DFT results

At the r²SCAN level, V_O with 2 added H near the a-Al2O3/a-In3GaZn2O8 interface (0.4 Å from interface 2 on the amorphous Al2O3 side) (remark: one site in one model; a nearby site is lower; a lower state of another sort isn't counted; includes a wider rearrangement of the stack; a lower structure may be missing; the passivant doesn't stay bonded at the defect; the defect moves or rebonds away from this site; its depth differs with its charge; not checked against measurements) shows a binding energy (positive if bound) relative to 2 separate atoms of interstitial H 5.8 Å into the amorphous Al2O3, Fermi level at the VBM of amorphous In3GaZn2O8 of -0.54 eV and a binding energy, positive = bound, referenced to 2 separate H interstitial atoms 5.8 Å into the amorphous Al2O3, at E_F = E_mid(a-In3GaZn2O8) of -0.54 eV.